## gas-phase reaction C6H5NH2 + Si(OCH3)(OSiH3)3 → CH3OH + Si(OSiH3)3(NHC6H5), second reactant: a molecular model of a methoxy group; surface modeled: silica
transition-state theory with Eckart tunneling on r2SCAN-D4//ωB97X-D3(BJ) results
remark: not checked against measurements
log10 rate constant (cm3 molecule-1 s-1, 100 °C, high-P limit): -37.2
log10 rate constant (cm3 molecule-1 s-1, 200 °C, high-P limit): -33.2
log10 rate constant (cm3 molecule-1 s-1, 300 °C, high-P limit): -30.5
log10 rate constant (cm3 molecule-1 s-1, 400 °C, high-P limit): -28.6